Relaxed structures from a DFT study of interstitial N near the interface of amorphous Al2O3 on amorphous InGaZnO4

They can include metastable forms and reference structures, such as a clean host or a free molecule. Learned potentials proposed many of the starting structures, and made any amorphous part.

A periodic cell (Al52Ga20In20NO158Zn20, net moment 1 μB), relaxed in r2SCAN:
271
Lattice="11 0 0 0 11 0 0 0 25.6374" pbc="T T T"
O 7.599 9.484 0.212
O 0.304 9.917 0.223
Ga 8.317 3.756 0.327
In 2.586 3.954 0.505
Zn 7.022 0.263 0.735
Zn 3.588 0.55 0.708
O 5.723 7.176 0.654
In 9.438 9.102 1.042
Ga 5.708 5.295 1.089
O 8.987 5.336 1.087
In 3.597 7.515 1.091
O 1.412 7.729 1.139
O 5.868 3.234 1.182
In 10.972 6.149 1.198
O 3.854 5.387 1.324
O 3.098 2.213 1.643
O 9.104 2.669 1.615
O 3.374 9.807 1.589
O 0.42 0.964 1.736
Zn 0.008 2.886 1.65
Zn 1.494 9.67 1.828
O 0.95 4.462 2.178
O 5.843 0.311 2.359
O 8.781 10.646 2.401
O 9.645 7.556 2.513
Ga 5.819 2.141 2.593
O 6.405 5.558 2.87
Zn 8.443 5.843 2.94
Ga 10.354 0.314 3.078
O 4.313 7.691 3.093
Ga 2.851 2.038 3.438
Zn 8.882 2.9 3.521
O 0.393 9.739 3.452
In 4.286 9.879 3.493
O 1.048 6.709 3.66
O 7.184 2.131 3.832
O 4.596 2.713 3.888
Ga 10.741 7.988 3.942
Zn 4.982 4.725 3.97
Ga 1.332 4.872 3.975
O 2.922 0.365 4.125
In 7.37 10.948 4.115
O 9.372 4.592 4.234
Zn 2.867 7.12 4.252
In 6.04 7.338 4.324
O 1.628 3.008 4.354
O 6.04 9.394 4.439
O 10.116 1.481 4.474
O 3.198 5.196 4.568
O 7.952 6.95 4.982
Zn 1.603 10.192 4.983
O 2.946 8.829 5.107
O 8.797 10.094 5.39
Ga 5.686 2.46 5.506
O 6.152 4.266 5.544
Zn 0.144 2.941 5.654
O 10.706 8.164 5.726
O 6.453 0.87 5.868
O 0.851 4.933 5.891
In 8.298 5.064 5.93
O 5.013 6.83 6.12
In 2.793 4.109 6.408
In 9.806 0.503 6.488
O 4.122 2.39 6.603
In 8.734 8.33 6.616
Zn 0.299 6.574 6.715
O 0.926 10.831 6.673
In 3.822 8.3 6.939
O 9.765 2.613 7.021
Zn 2.714 0.942 7.068
O 1.518 2.58 7.174
Zn 5.658 5.395 7.345
O 9.43 6.352 7.331
O 4.08 10.41 7.297
O 1.691 7.712 7.633
In 6.274 10.847 7.619
O 6.999 8.838 7.712
O 7.475 4.497 7.76
Ga 0.783 9.35 7.838
O 8.321 0.521 8.022
O 3.972 4.545 8.11
O 10.006 9.388 8.229
In 8.069 2.607 8.444
O 6.06 1.952 8.63
Ga 4.365 2.695 8.566
In 0.237 3.054 8.749
Zn 8.62 5.602 8.968
O 4.129 8.34 9.026
O 3.266 1.169 9.108
O 5.874 6.099 9.218
Ga 3.833 10.229 9.228
O 1.88 9.771 9.355
In 6.27 8.144 9.535
O 10.902 1.188 9.598
O 9.449 3.865 9.59
Zn 2.112 7.686 9.625
O 5.67 10.451 9.711
In 9.355 10.843 9.737
O 1.651 3.87 10.03
Zn 1.589 0.528 10.117
Ga 4.521 5.27 10.137
O 8.257 7.032 10.226
O 4.492 3.387 10.384
Zn 6.151 1.253 10.506
O 8.129 1.467 10.543
O 0.374 6.884 10.475
O 3.089 6.424 10.712
Ga 9.82 7.669 10.939
Ga 2.866 2.984 11.187
O 9.957 9.506 11.212
In 9.169 2.926 11.548
In 1.229 5.301 11.571
O 5.944 8.347 11.614
O 2.22 1.365 11.709
Zn 7.162 6.161 11.805
O 3.522 9.405 11.787
O 5.252 5.782 11.902
Ga 4.272 7.484 11.87
O 5.448 1.018 12.257
O 10.905 3.546 12.326
O 8.037 4.488 12.313
Zn 5.364 10.096 12.308
O 2.766 4.168 12.575
O 9.332 7.643 12.838
O 10.333 0.675 12.922
Ga 10.448 9.749 13.02
Ga 1.084 1.314 13.114
N 8.043 7.399 13.109
Ga 2.568 9.195 13.347
Zn 4.333 4.833 13.41
O 0.79 8.451 13.383
O 3.443 7.411 13.498
O 0.581 5.655 13.572
Ga 6.016 1.904 13.706
O 7.912 2.201 13.867
O 5.838 3.705 13.922
Al 7.646 4.043 13.963
O 1.663 10.778 13.973
Al 0.089 4.042 14.055
O 6.361 10.075 14.18
O 0.984 2.56 14.384
Ga 7.192 8.461 14.438
Al 0.711 7.077 14.521
O 9.426 9.826 14.556
In 9.3 0.957 14.868
O 9.455 4.21 14.88
O 7.374 5.502 15.039
O 3.221 9.24 15.178
O 4.143 5.653 15.342
Al 3.727 7.492 15.325
O 5.337 1.397 15.401
O 5.741 7.559 15.412
O 10.203 7.162 15.503
Al 9.008 5.861 15.65
O 2 6.777 15.656
Al 1.998 10.393 15.725
Al 6.177 10.878 15.76
O 3.071 3.385 15.877
Al 5.812 5.716 15.938
Al 9.809 8.861 16.005
Al 1.409 2.532 16.126
O 0.673 4.273 16.148
Al 2.47 5.062 16.087
O 8.071 8.383 16.193
O 7.823 0.299 16.286
O 2.2 0.985 16.358
O 10.483 1.894 16.39
Al 4.604 2.729 16.427
O 0.441 9.601 16.359
Al 9.807 3.519 16.776
O 5.746 4.067 16.797
O 5.548 9.715 16.908
Al 6.529 8.142 17.058
O 8.947 5.112 17.241
O 8.074 2.811 17.272
O 3.943 7.627 17.341
O 6.619 6.317 17.51
Al 7.268 4.348 17.669
O 2.693 10.126 17.693
Al 7.907 1.155 17.827
O 4.288 1.893 17.945
O 2.529 5.215 17.865
Al 4.161 9.276 17.876
O 1.517 2.558 18.107
Al 0.938 9.551 18.097
Al 2.623 1.028 18.178
Al 2.735 6.861 18.39
O 10.312 3.466 18.565
O 1.361 7.923 18.583
O 10.171 9.061 18.603
O 6.5 0.53 18.686
Al 1.176 4.303 18.654
O 9.345 0.809 18.796
Al 10.906 1.777 18.795
O 6.84 8.472 18.788
O 0.866 0.179 18.87
O 0.118 5.714 18.912
Al 7.24 6.745 19.226
Al 9.468 5.012 19.288
Al 10.698 7.404 19.322
O 7.507 4.69 19.396
O 8.966 6.79 19.436
Al 5.115 1.484 19.498
O 4.573 9.309 19.648
Al 9.483 10.285 19.697
Al 6.399 9.949 19.825
O 3.333 0.843 19.912
O 3.472 6.723 19.989
O 1.903 4.229 20.361
O 5.964 6.354 20.4
O 0.479 1.887 20.53
O 5.988 2.77 20.478
O 8.001 10.202 20.56
Al 1.008 0.157 20.768
Al 6.165 4.587 20.826
Al 4.87 7.737 20.779
O 5.562 0.32 20.904
O 2.086 9.718 20.867
O 9.818 4.655 21
O 0.142 7.437 21.038
Al 3.779 10.427 20.988
Al 2.975 5.454 21.098
O 10.464 10.351 21.116
Al 1.344 2.997 21.518
O 6.229 8.757 21.478
O 4.396 4.541 21.658
Al 6.608 1.625 21.843
Al 1.689 8.147 21.806
Al 0.095 5.754 21.87
O 3.646 8.254 22.029
O 1.869 6.269 22.201
Al 7.605 9.602 22.176
O 8.274 2.318 22.265
O 7.204 4.835 22.327
Al 8.874 4.167 22.423
O 2.729 2.424 22.516
O 1.037 0.422 22.576
O 0.519 3.991 22.68
O 3.892 10.909 22.796
Al 4.168 3.348 22.945
Al 10.626 10.219 22.908
O 6.997 0.088 23.034
O 9.08 9.063 23.016
O 5.633 2.381 23.15
O 9.81 5.92 23.127
Al 2.502 0.834 23.342
O 0.783 8.83 23.291
O 5.041 6.424 23.591
Al 6.596 5.752 23.726
Al 4.172 7.898 23.656
Al 9.301 7.447 23.789
Al 5.37 10.818 23.789
Al 8.723 1.713 23.889
O 10.016 0.526 24.199
O 9.337 3.529 24.204
O 7.597 7.158 24.202
O 5.385 9.108 24.269
Al 0.116 3.951 24.358
O 4.082 3.473 24.704
O 2.852 8.037 24.776
O 2.179 0.544 25.002
Al 5.737 2.636 25.044
Al 1.068 8.381 25.028
O 6.716 4.601 25.105
O 7.529 1.951 25.2
O 1.011 5.168 25.234
O 10.289 7.661 25.246
Al 6.587 8.217 25.22
O 5.226 0.81 25.26
O 0.604 2.583 25.35
Al 0.467 0.751 25.512

A periodic cell (Al52Ga20In20NO158Zn20, charge +1), relaxed in r2SCAN:
271
Lattice="11 0 0 0 11 0 0 0 25.6374" pbc="T T T"
O 7.569 9.482 0.235
Ga 8.3 3.759 0.321
O 0.279 9.921 0.255
In 2.574 3.95 0.508
Zn 6.951 0.258 0.691
Zn 3.55 0.543 0.693
O 5.702 7.188 0.672
Ga 5.692 5.301 1.086
O 8.967 5.337 1.104
In 3.576 7.512 1.094
In 9.409 9.092 1.055
O 5.85 3.234 1.184
In 10.948 6.146 1.179
O 1.391 7.723 1.155
O 3.839 5.385 1.339
O 9.092 2.667 1.61
Zn 10.995 2.903 1.65
O 3.342 9.824 1.623
O 3.096 2.204 1.663
O 0.419 0.979 1.751
Zn 1.465 9.646 1.853
O 0.936 4.482 2.196
O 5.831 0.295 2.371
O 9.645 7.555 2.548
O 8.791 10.617 2.452
Ga 5.791 2.128 2.583
O 6.393 5.558 2.877
Zn 8.447 5.829 2.958
Ga 10.365 0.311 3.081
O 4.287 7.7 3.106
Ga 2.845 2.025 3.456
Zn 8.855 2.892 3.504
O 0.4 9.742 3.51
In 4.262 9.883 3.516
O 1.04 6.718 3.748
O 7.157 2.117 3.836
O 4.596 2.697 3.91
Zn 4.982 4.706 3.975
Ga 1.338 4.875 3.991
Ga 10.73 7.999 3.985
In 7.362 10.923 4.109
O 2.919 0.379 4.224
O 9.375 4.561 4.254
Zn 2.862 7.127 4.282
In 6.028 7.326 4.295
O 1.633 3.013 4.37
O 10.108 1.482 4.478
O 6.018 9.389 4.479
O 3.209 5.198 4.598
O 7.931 6.901 4.988
O 2.948 8.837 5.149
Zn 1.59 10.193 5.057
O 8.761 10.053 5.437
Ga 5.746 2.443 5.495
O 6.179 4.257 5.548
Zn 0.152 2.948 5.669
O 10.664 8.157 5.793
O 6.587 0.897 5.933
O 0.868 4.905 5.934
In 8.294 4.997 5.949
O 5.067 6.827 6.141
In 9.76 0.543 6.432
In 2.817 4.08 6.42
O 4.181 2.382 6.621
In 8.66 8.24 6.571
Zn 0.296 6.546 6.727
O 0.8 10.753 6.748
In 3.869 8.284 6.947
O 9.769 2.618 7.042
Zn 2.781 0.928 7.075
O 1.546 2.52 7.182
O 9.414 6.307 7.348
O 4.152 10.391 7.314
Zn 5.702 5.392 7.353
O 1.732 7.684 7.617
In 6.351 10.825 7.653
O 7.475 4.434 7.8
O 7.042 8.825 7.772
Ga 0.777 9.286 7.895
O 8.448 0.416 8.097
O 4.026 4.547 8.116
In 8.115 2.554 8.5
O 6.105 1.871 8.647
Ga 4.43 2.68 8.565
O 10.112 9.03 8.698
In 0.268 3.023 8.778
Zn 8.635 5.536 8.996
O 3.339 1.144 9.112
O 4.203 8.306 9.056
Ga 3.876 10.196 9.226
O 5.957 6.102 9.269
O 1.942 9.751 9.343
Zn 2.174 7.621 9.586
In 6.334 8.146 9.621
O 10.958 1.162 9.662
O 9.478 3.812 9.652
O 5.705 10.379 9.819
In 9.397 10.864 9.898
O 1.694 3.864 10.032
Zn 1.673 0.513 10.115
Ga 4.542 5.266 10.107
O 8.315 7.083 10.198
Ga 9.988 7.914 10.306
O 4.545 3.394 10.37
O 0.445 6.854 10.376
Zn 6.154 1.26 10.542
O 8.107 1.449 10.55
O 3.124 6.392 10.708
Ga 2.929 2.992 11.199
O 9.903 9.463 11.364
In 1.176 5.264 11.58
O 2.275 1.367 11.713
In 9.213 2.775 11.669
Zn 7.253 5.942 11.655
O 3.427 9.358 11.747
O 5.312 5.821 11.874
Ga 4.245 7.462 11.863
O 5.915 8.453 11.934
O 5.253 1.217 12.211
O 0.03 3.39 12.339
O 8.176 4.441 12.342
Zn 5.068 10.316 12.266
O 2.793 4.199 12.568
O 10.2 0.822 12.789
Ga 0.951 1.481 12.948
N 7.946 7.32 13.026
O 9.118 7.583 12.973
Ga 10.587 9.892 13.092
Ga 2.44 9.089 13.296
Zn 4.345 4.883 13.404
O 0.71 8.334 13.366
O 0.426 5.589 13.537
O 3.429 7.377 13.481
Ga 5.947 2.018 13.675
O 7.814 2.135 13.726
Ga 6.545 8.437 13.831
O 1.368 10.719 13.802
O 5.908 3.837 13.959
Al 7.77 4.045 14.019
Al 0.061 3.97 14.131
O 6.175 10.196 14.075
O 0.98 2.476 14.417
Al 0.601 6.987 14.528
O 9.481 9.97 14.561
In 9.268 1.095 14.878
O 9.414 3.745 14.856
O 7.484 5.61 14.986
O 3.104 9.263 15.081
O 4.132 5.67 15.336
Al 3.647 7.496 15.325
O 5.683 7.6 15.292
O 5.312 1.47 15.366
O 10.18 7.206 15.544
O 1.958 6.743 15.595
Al 1.882 10.429 15.601
Al 6.136 10.933 15.688
Al 5.835 5.688 15.823
O 3.065 3.395 15.856
O 0.649 4.271 16.041
Al 9.816 8.944 15.952
Al 1.421 2.511 16.134
Al 2.444 5.053 16.064
Al 8.627 6.479 16.09
O 7.781 0.296 16.244
O 2.229 0.962 16.296
O 8.178 8.254 16.317
Al 4.591 2.759 16.429
O 0.437 9.639 16.355
O 10.524 1.863 16.517
Al 9.808 3.559 16.695
O 5.761 4.096 16.762
O 5.506 9.742 16.813
Al 6.521 8.23 16.953
O 8.919 5.117 17.192
O 8.068 2.778 17.258
O 3.905 7.652 17.285
O 6.69 6.388 17.352
Al 7.28 4.291 17.646
O 2.706 10.143 17.719
Al 7.875 1.125 17.809
O 2.484 5.223 17.835
O 4.287 1.914 17.933
Al 4.164 9.291 17.866
O 1.539 2.577 18.061
Al 0.955 9.573 18.086
Al 2.621 1.017 18.156
Al 2.716 6.866 18.366
O 10.318 3.51 18.513
O 1.355 7.934 18.557
O 10.192 9.093 18.616
O 6.461 0.513 18.667
Al 10.871 1.779 18.658
Al 1.156 4.301 18.672
O 6.751 8.492 18.723
O 0.859 0.207 18.832
O 9.306 0.805 18.782
O 0.116 5.738 18.925
Al 9.458 5.036 19.247
Al 7.204 6.776 19.16
O 7.467 4.728 19.345
O 8.94 6.82 19.33
Al 10.69 7.436 19.301
Al 5.098 1.497 19.492
O 4.545 9.322 19.645
Al 9.467 10.296 19.69
Al 6.369 9.954 19.816
O 3.325 0.871 19.9
O 3.451 6.727 19.965
O 5.94 6.376 20.346
O 1.891 4.232 20.358
O 0.448 1.92 20.454
O 5.979 2.79 20.465
O 7.978 10.171 20.536
Al 0.968 0.201 20.733
Al 6.144 4.613 20.805
Al 4.839 7.751 20.763
O 5.551 0.338 20.9
O 2.05 9.751 20.861
O 9.765 4.7 20.971
O 0.097 7.472 21.029
Al 3.745 10.454 20.97
Al 2.947 5.468 21.088
O 10.433 10.388 21.114
Al 1.302 2.992 21.496
O 6.2 8.76 21.473
O 4.38 4.57 21.654
Al 6.591 1.646 21.836
Al 0.054 5.778 21.842
Al 1.652 8.174 21.795
O 3.609 8.25 22.021
O 1.825 6.282 22.178
Al 7.583 9.606 22.163
O 8.257 2.337 22.267
O 7.181 4.856 22.313
Al 8.859 4.187 22.412
O 1.001 0.481 22.548
O 2.699 2.454 22.514
O 0.452 3.983 22.653
O 3.861 10.924 22.781
Al 4.144 3.368 22.936
Al 10.605 10.25 22.896
O 6.978 0.096 23.026
O 9.058 9.078 23.014
O 5.608 2.393 23.143
O 9.784 5.935 23.118
Al 2.47 0.856 23.325
O 0.766 8.866 23.296
O 5.021 6.44 23.613
Al 6.575 5.762 23.721
Al 4.141 7.912 23.651
Al 9.278 7.462 23.783
Al 5.343 10.829 23.765
Al 8.705 1.724 23.889
O 10.001 0.537 24.209
O 9.316 3.54 24.217
O 7.577 7.167 24.208
Al 0.102 3.947 24.345
O 5.357 9.122 24.267
O 4.061 3.48 24.703
O 2.828 8.052 24.786
O 2.149 0.538 24.986
Al 5.715 2.646 25.035
Al 1.046 8.4 25.031
O 6.696 4.61 25.106
O 7.503 1.955 25.196
O 0.997 5.161 25.23
O 10.269 7.667 25.247
Al 6.556 8.223 25.217
O 5.198 0.813 25.252
O 0.594 2.588 25.358
Al 0.445 0.754 25.518

A periodic cell (Al52Ga20In20NO158Zn20, charge +5), relaxed in r2SCAN:
271
Lattice="11 0 0 0 11 0 0 0 25.6374" pbc="T T T"
Ga 8.278 3.716 0.263
O 7.568 9.452 0.26
O 0.266 9.893 0.251
In 2.584 3.931 0.528
O 5.672 7.157 0.642
Zn 6.925 0.212 0.688
Zn 3.542 0.512 0.701
Ga 5.691 5.271 1.077
O 8.993 5.264 1.095
In 3.56 7.488 1.097
In 9.414 9.068 1.058
O 5.852 3.211 1.185
In 10.973 6.118 1.165
O 1.388 7.706 1.164
O 3.845 5.361 1.381
O 9.127 2.727 1.612
Zn 0.045 2.862 1.649
O 3.357 9.796 1.641
O 0.416 0.945 1.747
O 3.099 2.169 1.675
Zn 1.48 9.648 1.825
O 0.956 4.452 2.192
O 5.835 0.251 2.381
O 8.814 10.603 2.448
O 9.679 7.504 2.527
Ga 5.808 2.084 2.564
O 6.442 5.547 2.843
Zn 8.488 5.794 2.945
Ga 10.391 0.269 3.095
O 4.359 7.677 3.086
Ga 2.881 1.979 3.466
Zn 8.887 2.837 3.516
O 0.433 9.714 3.493
In 4.308 9.873 3.514
O 1.105 6.694 3.738
O 7.191 2.068 3.8
O 4.632 2.669 3.903
Zn 5.024 4.671 3.899
Ga 10.781 7.964 3.941
Ga 1.38 4.85 3.97
In 7.402 10.878 4.095
O 9.47 4.513 4.191
Zn 2.932 7.088 4.226
In 6.118 7.307 4.247
O 2.972 0.362 4.298
O 1.701 3.003 4.384
O 10.159 1.468 4.475
O 6.055 9.358 4.502
O 3.274 5.179 4.567
O 8.021 6.86 4.941
Zn 1.616 10.123 5.037
O 2.994 8.784 5.096
Ga 5.81 2.401 5.441
O 8.835 10.039 5.417
O 6.295 4.202 5.46
Zn 0.195 2.936 5.646
O 10.759 8.168 5.75
O 6.646 0.871 5.908
O 0.934 4.898 5.916
In 8.423 4.96 5.894
O 5.17 6.794 6.1
In 9.838 0.523 6.425
In 2.857 4.04 6.358
In 8.753 8.216 6.514
O 4.256 2.402 6.617
Zn 0.451 6.581 6.661
O 0.903 10.747 6.747
In 3.959 8.255 6.875
Zn 2.831 0.897 6.975
O 9.802 2.634 7.012
Zn 5.797 5.268 7.106
O 1.608 2.506 7.16
O 9.573 6.271 7.23
O 4.202 10.358 7.242
O 1.845 7.688 7.611
In 6.438 10.777 7.598
O 7.115 8.764 7.697
O 7.521 4.517 7.77
Ga 0.915 9.299 7.916
O 4.154 4.618 8.035
O 8.507 0.412 8.064
Ga 4.495 2.6 8.534
In 8.149 2.562 8.46
O 6.179 1.858 8.632
In 0.328 3 8.745
O 10.236 9.05 8.652
Zn 8.877 5.508 8.859
O 4.3 8.226 8.986
O 3.394 1.111 9.067
Ga 3.962 10.174 9.136
O 2.08 9.72 9.399
In 6.428 8.128 9.545
O 0.026 1.147 9.631
O 9.529 3.794 9.608
Zn 2.35 7.598 9.588
O 5.766 10.351 9.694
Ga 4.469 5.211 9.814
O 6.098 6.034 9.784
In 9.45 10.859 9.856
O 1.748 3.902 9.983
O 8.536 7.058 9.966
Zn 1.742 0.513 10.085
Ga 10.139 7.944 10.238
O 4.552 3.399 10.299
O 0.627 6.909 10.386
Zn 6.218 1.164 10.516
O 8.159 1.426 10.528
O 3.343 6.332 10.777
Ga 2.956 2.991 11.153
Zn 7.451 5.82 11.222
O 9.989 9.47 11.308
In 9.205 2.779 11.638
In 1.167 5.248 11.562
O 2.271 1.39 11.706
O 6.654 8.854 11.683
O 3.712 9.233 11.931
Ga 4.153 7.373 12.082
O 5.359 1.13 12.209
O 7.999 4.372 12.226
O 10.938 3.539 12.311
O 2.808 4.21 12.496
O 5.917 6.837 12.479
Zn 5.297 10.245 12.45
O 8.095 7.329 12.579
N 6.925 7.888 12.68
O 10.207 0.87 12.817
Ga 0.991 1.46 12.995
Ga 10.567 9.921 13.029
O 0.683 8.402 13.331
Ga 2.445 9.132 13.339
O 0.552 5.647 13.546
O 3.179 7.296 13.587
Ga 5.927 1.97 13.701
O 5.713 3.792 13.812
O 1.378 10.746 13.821
O 7.795 2.263 13.854
Al 7.529 4.124 13.902
Zn 3.901 4.422 13.961
Al 0.029 4.066 14.085
O 1.002 2.612 14.345
O 6.184 10.248 14.252
O 9.356 9.898 14.425
Al 0.635 7.07 14.496
Ga 6.867 8.589 14.519
In 9.16 1.005 14.845
O 9.353 4.256 14.803
O 7.266 5.606 14.961
O 3.069 9.284 15.119
O 5.248 1.516 15.41
O 10.056 7.206 15.359
Al 3.553 7.522 15.421
O 4.013 5.711 15.475
O 5.561 7.625 15.463
Al 8.909 5.878 15.583
O 1.831 6.819 15.744
Al 1.836 10.425 15.674
O 3.02 3.462 15.799
Al 6.053 0.008 15.866
Al 5.733 5.788 15.944
Al 9.688 8.904 15.855
Al 1.299 2.539 16.099
O 0.581 4.299 16.087
O 7.928 8.46 16.077
Al 2.303 5.114 16.166
O 7.742 0.339 16.3
O 2.126 1.01 16.284
O 10.397 1.948 16.296
O 0.3 9.631 16.321
Al 4.531 2.8 16.473
Al 9.714 3.545 16.773
O 5.698 4.124 16.767
O 5.435 9.762 16.936
Al 6.445 8.204 17.096
O 8.876 5.152 17.188
O 8.01 2.846 17.274
O 3.804 7.679 17.359
O 6.561 6.384 17.499
Al 7.212 4.388 17.66
O 2.577 10.152 17.651
Al 7.846 1.196 17.849
O 4.187 1.941 17.946
O 2.418 5.221 17.915
Al 4.044 9.319 17.91
O 1.431 2.572 18.063
Al 0.815 9.572 18.073
Al 2.53 1.034 18.153
Al 2.63 6.884 18.423
O 10.249 3.495 18.557
O 1.262 7.952 18.594
O 10.085 9.085 18.631
O 6.413 0.576 18.671
Al 1.105 4.288 18.728
O 9.282 0.845 18.804
Al 10.836 1.798 18.831
O 6.804 8.52 18.799
O 0.792 0.2 18.862
O 0.06 5.723 18.996
Al 7.177 6.779 19.234
Al 9.39 5.02 19.328
Al 10.618 7.44 19.328
O 7.451 4.727 19.385
Al 5.032 1.527 19.498
O 8.909 6.804 19.456
O 4.506 9.332 19.66
Al 9.415 10.317 19.711
Al 6.334 9.989 19.839
O 3.259 0.861 19.889
O 3.408 6.734 19.994
O 1.873 4.206 20.386
O 5.904 6.382 20.407
O 0.433 1.901 20.536
O 5.913 2.808 20.478
O 7.932 10.255 20.575
Al 0.959 0.159 20.767
Al 6.109 4.613 20.836
Al 4.806 7.762 20.785
O 5.496 0.359 20.903
O 2.053 9.727 20.883
O 9.748 4.642 21.023
Al 3.73 10.478 20.981
Al 2.931 5.454 21.098
O 0.087 7.435 21.059
O 10.418 10.342 21.118
O 6.163 8.791 21.484
Al 1.315 2.973 21.552
O 4.348 4.578 21.706
Al 6.553 1.645 21.833
Al 1.661 8.177 21.832
Al 0.022 5.716 21.9
O 3.586 8.2 22.061
O 1.782 6.28 22.165
Al 7.561 9.612 22.181
O 8.219 2.312 22.259
O 7.151 4.835 22.331
Al 8.805 4.129 22.439
O 2.7 2.413 22.542
O 0.988 0.435 22.574
O 0.483 3.991 22.685
O 3.848 10.892 22.794
Al 10.577 10.22 22.912
Al 4.128 3.35 22.969
O 9.034 9.056 23.013
O 6.972 0.104 23.051
O 9.754 5.912 23.144
O 5.59 2.374 23.162
O 0.74 8.834 23.302
Al 2.458 0.816 23.351
Al 6.571 5.749 23.736
O 5.001 6.419 23.664
Al 4.137 7.911 23.685
Al 9.26 7.447 23.793
Al 5.331 10.818 23.776
Al 8.651 1.645 23.868
O 9.971 0.495 24.208
O 9.303 3.496 24.2
O 7.562 7.152 24.22
O 5.358 9.113 24.277
Al 0.09 3.909 24.364
O 4.059 3.468 24.73
O 2.812 8.038 24.797
O 2.139 0.496 25.007
Al 5.695 2.612 25.049
Al 1.033 8.378 25.038
O 6.697 4.598 25.114
O 7.5 1.935 25.216
O 1.004 5.125 25.233
Al 6.554 8.214 25.224
O 5.191 0.79 25.268
O 10.259 7.636 25.255
O 0.581 2.547 25.356
Al 0.427 0.721 25.51
